Simulation summary

## OH-terminated amorphous SiO2 (4.1 OH nm⁻²), reaction Mo(CO)6 → Mo(CO)5* + CO at a full inhibitor layer of trimethoxy(phenyl)silane (bound by SiPh(OMe)3 + H* → SiC8H11O2* + CH4O; 2.1 per nm²), less one molecule per cell,, surface cell area 1.45 nm²
optB88-vdW//r²SCAN+rVV10 results
remark: not checked against measurements; one patch of a glass that a learned potential made; the reference layer relaxed to a lower form; the slab has a lower form
ΔE_TS (vs. separated reactants): 0.28 eV
ΔE‡ (from the adsorbed state): 1.24 eV
inhibitor-induced shift in transition-state energy (inhibited minus uninhibited surface, each at its best site): 0.14 eV
ΔE_r for forming the adsorbed products from the non-interacting reactants: -0.10 eV
overall reaction energy, separated reactants to separated products: 0.07 eV